Formula; Symmetry; Theory; Bader volume averaged over Co sites [Å^3]; Bader volume averaged over Zn sites [Å^3]; Bader volume averaged over Sb sites [Å^3]
ZnCoSb; Pnma, No. 62; r²SCAN; 12.6; 13.5; 23.7